Calculations on amorphous gallium zinc oxide (Ga:Zn = 1:2 in atomic ratio) with interstitial hydrogen (156-atom model no. 5) with HISS + transition-state theory with r2SCAN prefactors (remark: a learned potential made the glass; the activation energy is too high, to judge by measurements) yield an activation energy of the defect diffusion coefficient, charge +1, 100–400 °C of 1.26 eV and a base-10 logarithm of the diffusivity prefactor D0 in cm²/s in the +1 charge state, 100–400 °C of -2.5.